DFT (LDA) gives L12 Cu3Au in Pm-3m an isotropic shear modulus of 61.0 GPa, a Young's modulus of a randomly oriented polycrystal of 165 GPa, a polycrystalline Poisson's ratio ν of 0.356, a C11 of 239 GPa, a C12 of 168 GPa and a C13 of 168 GPa. Experiment gives Cu3Au (Pm-3m) a C11 of 190.7 GPa (fcc, single crystal, ordered) and a C12 of 138.3 GPa (fcc, single crystal, ordered). Experiment gives Cu3Au (fcc, Fm-3m) a Young's modulus of 114.74 GPa (polycrystal).
r2SCAN+rVV10 predicts that RhAs3 in Im-3 has an isotropic shear modulus of 85.0 GPa, a Young's modulus of a randomly oriented polycrystal of 210 GPa, a polycrystalline Poisson's ratio ν of 0.236, a C11 of 256 GPa, a C12 of 71.3 GPa and a C13 of 71.3 GPa.